Computed values

1. AlB3N4 (Pmm2): HSE06@PBE calculated min. direct gap 4.073 eV
2. RuTiSi4 (R-3m): PBEsol volume per atom 15 Å³/atom
3. TaWS4, sheet, +3% biaxial strain in its plane: PBEsol DOS within ~0.2 eV of EF 0.379 states/eV per atom
4. RhCuSbAs (P3m1): PBEsol DOS within ~0.2 eV of EF 0.605 states/eV per atom, average Fermi velocity 5.608 10⁵ m/s
5. NbTi₃Si₂Ge₂ (Pmmm): PBEsol volume per atom 15 Å³/atom
6. TiSnS₄ (titanium tin sulfide) (P3̄m1): optB86b-vdW harmonic mean of the directional hole effective masses 0.729 m_0
7. Ni₂Cu₃Al₃ intermetallic (C2/m): r2SCAN DOS within ~0.2 eV of EF 0.321 states/eV per atom
8. ZrWMo₂S₈ (zirconium tungsten molybdenum sulfide) (Pmm2), +1% uniaxial strain along [100]: PBE+D3(BJ) (remark: doubtful: the average over energy may be far from the value at the Fermi level itself, and can even change the other way) DOS within ~0.4 eV of EF 0.302 states/eV per atom